Calculated properties

formula	space group	system	theory	remark	result
ordered Ga0.5Al0.5BN2	P3m1	lead replacing gallium (Pb_Ga) (site 2 of 2), 12.5% Pb-doped	PBE0	doubtful	calculated widest gap near the Fermi level 1.904 eV
Li2SnI4	P-1	neutral iodine vacancy defect (Vac_I) (5-fold site), calculated in a cell of 35 atoms	HSE	doubtful	calculated widest gap near the Fermi level 0.861 eV
YScIn2N4	C2/m	-	r2SCAN+rVV10	-	calculated widest gap near the Fermi level 1.499 eV; calculated gap between filled and empty levels 1.499 eV
GeSbF5	P1	arsenic replacing antimony (As_Sb) (site 2 of 2), 1/4 substitution	r2SCAN+D3(BJ)	-	calculated widest gap near the Fermi level 4.769 eV; calculated gap between filled and empty levels 4.769 eV